{"compound": "rubidium beryllium phosphate", "space_group": "Pna21, no. 33", "method": "DFT (r2SCAN)", "r2SCAN high-frequency relative permittivity": 2.45}